RPBE predicts that Mn at a Σ = 13 (431)[-111] symmetric tilt GB in body-centred cubic Mo (one solute atom per 1.01 nm²) (remark: the same calculation in r2SCAN missed its lab check) has a segregation energy at the most stable site, relative to a substitutional site in bulk Mo (negative = favorable segregation) of -0.51 eV.
r²SCAN predicts that Ag at the coincidence interface of Mo(110) with Ti(0001) (substituting on the most open Mo site, one solute atom per 1.05 nm², matched at 15:14 surface cells, rotated by 0.4°, Ti strained by 1.4% and -0.6%) (remark: not checked against measurements; an idealized interface, with no sites tried inside the Ti; the partner has distorted; a lower, rearranged form isn't counted) has a segregation energy relative to a substitutional site in bulk Mo (negative = favorable segregation) of -0.72 eV.
r²SCAN predicts that Hf-segregated Mo(110)/Ru(0001) coincidence interface (one solute atom per 1.05 nm², matched at 15:16 surface cells, rotated by 24.7°, Ru strained by 3% and 0.9%) (remark: not checked against measurements; an idealized interface, with no sites tried inside the Ru) has a segregation energy at the most stable site, relative to a substitutional site in bulk Mo (negative = favorable segregation) of -0.38 eV.